DFT results

crystal, space group, functional, formation enthalpy [eV/atom]
Sc2Te, Immm, r²SCAN, -0.87
F6 K2 Ni1 Tl1, No. 148, r2SCAN+U, -2.49
Na4CuAuAs2, C2/m, r²SCAN, -0.54
Lu1 Pd1 Zn1, No. 189, r²SCAN, -0.75
InTi4S8, F-43m, r²SCAN, -1.44
K4IBr3, Cmmm, r2SCAN+rVV10, -1.90
Al1 Au2 Mg2, No. 127, r²SCAN, -0.46
Ga13 Pt2, No. 2, r²SCAN, -0.17
Bi1 Sn4 Te3, No. 139, r2SCAN+rVV10, -0.17
Ti3Mo3Ge2Si, P-62m, r²SCAN, -0.54
Ca1 O6 Pt1 Ra2, No. 225, r²SCAN, -2.13
Ca3 Ga4 Rh2, No. 12, r²SCAN, -0.65